Simulation summary

## bare Rh(111) following iodine adsorption, 12.1 × 10¹⁴ cm⁻² I added, simulation cell with a 0.75 nm² cross-section parallel to the surface
r2SCAN+rVV10 results
remark: a rebuilt layer, which a real surface needn't reach; r2SCAN+rVV10's magnetism here may be an artefact
avg. Bader partial charge prior to modification, surface Rh binding 1 added I: -0.05 e
mean net atomic charge (Bader) after modification, surface Rh with 1 added I neighbours: 0.01 e
⟨d(Rh–Rh)⟩ of the intact back bonds before modification for surface Rh bonded to 1 of the added I atoms: 2.668 Å
mean bond distance from surface Rh carrying 1 added I to its back-bonded Rh neighbors, intact bonds, after modification: 2.667 Å

## 4H-SiC(0001), with one H on each top Si atom, after adsorbing 12.2 H per nm², 0.98 nm² cell
r2SCAN+rVV10 results
remark: a rebuilt layer, which a real surface needn't reach; on the hexagonally stacked one of this polytype's two terraces
mean Bader charge on the unmodified surface, lifted Si bonded to 2 added H: 2.87 e

## a rearranged form of amorphous Al2O3 with F, after replacing 5.4 O per nm² by 2 F each, 1.11 nm² cell
r2SCAN+rVV10 results
remark: a rebuilt layer, which a real surface needn't reach; one patch of a glass that a learned potential made
mean Bader charge on the unmodified surface, lifted Al bonded to 1 added F: 2.62 e
mean Bader charge on the modified surface, lifted Al bonded to 1 added F: 2.63 e
mean length of the intact back bonds to F, O before the modification (lifted surface Al bonded to 1 F of the added atoms): 1.851 Å
mean length of the intact back bonds to F, O after the modification (lifted surface Al bonded to 1 F of the added atoms): 1.826 Å

## initially bare hexagonal La2O3(0001), after replacing 5.8 O per nm² by 2 Br each, 1.20 nm² cell
r2SCAN+rVV10 results
remark: a rebuilt layer, which a real surface needn't reach
avg. Bader partial charge prior to modification, surface La binding 1 added Br: 2.08 e
mean net atomic charge (Bader) after modification, surface La with 1 added Br neighbours: 2.15 e
avg. La-O back bond length, surface before modification, intact bonds, surface La with 1 added Br: 2.490 Å
mean interatomic distance along intact La–O back bonds in the modified surface, for surface La binding 1 added Br: 2.496 Å

## previously adsorbate-free (110) face of GaAs loaded with 2.2 HCl per square nanometer, simulation cell with a 1.35 nm² cross-section parallel to the surface
r2SCAN+rVV10 results
avg. Bader partial charge prior to modification, surface As binding 1 added H: -0.63 e
mean net atomic charge (Bader) after modification, surface As with 1 added H neighbours: -0.30 e
avg. As-Ga back bond length, surface before modification, intact bonds, surface As with 1 added H: 2.435 Å
mean interatomic distance along intact As–Ga back bonds in the modified surface, for surface As binding 1 added H: 2.457 Å

## β-Si3N4(0001) with 6.0 OH and 6.0 NH per nm², after adsorbing 2.7 HF per nm², 1.50 nm² cell
r2SCAN+rVV10 results
remark: a rebuilt layer, which a real surface needn't reach; the starting surface has a lower form
avg. Bader partial charge prior to modification, surface Si binding 1 added F: 3.23 e
mean net atomic charge (Bader) after modification, surface Si with 1 added F neighbours: 3.27 e
avg. Si-N back bond length, surface before modification, intact bonds, surface Si with 1 added F: 1.735 Å
mean interatomic distance along intact Si–N back bonds in the modified surface, for surface Si binding 1 added F: 1.716 Å

## fluorinated wurtzite-phase ZnO(10-10) in a rearranged configuration carrying F, with O atoms replaced at an areal density of 2.2 nm⁻², each by 2 F, simulation cell with a 1.34 nm² cross-section parallel to the surface
r2SCAN+rVV10 results
remark: a rebuilt layer, which a real surface needn't reach
avg. Bader partial charge prior to modification, surface Zn binding 2 added F: 1.34 e
mean net atomic charge (Bader) after modification, surface Zn with 2 added F neighbours: 1.42 e
average intact back-bond distance to F and O prior to modification, for surface Zn subsequently coordinated by 2 added F: 1.947 Å
post-modification mean length of intact back-bonds to F and O at surface Zn sites with 2 added F: 1.985 Å